Rb2NpSbTe4 [P2/m, #10] | r2SCAN+rVV10 | occupation n_4p per Rb atom 6.0 | centre of gravity of the occupied Rb 4p states with respect to the top of the valence band -11.54 eV | occupation n_6d per Np atom 1.9 | occupation n_5f per Np atom 4.2 | centre of gravity of the occupied Np 5f states with respect to the top of the valence band -0.36 eV | occupation n_5s per Sb atom 2.0
Gd2Cu2O2TeSe [P4mm, #99] | r2SCAN meta-GGA | occupation n_5d per Gd atom 1.4 | centre of gravity of the occupied Gd 5d states with respect to the top of the valence band -4.61 eV | occupation n_4f per Gd atom 7.1 | centre of gravity of the occupied Gd 4f states with respect to the top of the valence band -5.06 eV | occupation n_3d per Cu atom 9.8 | centre of gravity of the occupied Cu 3d states with respect to the top of the valence band -2.41 eV
CaPdGa2Al [Imm2, #44] | r2SCAN meta-GGA | occupation n_4d per Pd atom 9.4 | mean energy of the filled palladium 4d states measured from the Fermi level -3.63 eV | occupation n_4s per Ga atom 1.2 | mean energy of the filled gallium 4s states measured from the Fermi level -6.43 eV | occupation n_4p per Ga atom 2.4 | mean energy of the filled gallium 4p states measured from the Fermi level -2.95 eV
Bi3MnSe6 [P21/m] | r2SCAN+rVV10 | occupation n_6s per Bi atom 1.9 | mean energy of the filled bismuth 6s states measured from the Fermi level -10.78 eV | occupation n_6p per Bi atom 2.3 | occupation n_3d per Mn atom 5.3 | mean energy of the filled manganese 3d states measured from the Fermi level -3.41 eV | occupation n_4p per Se atom 4.6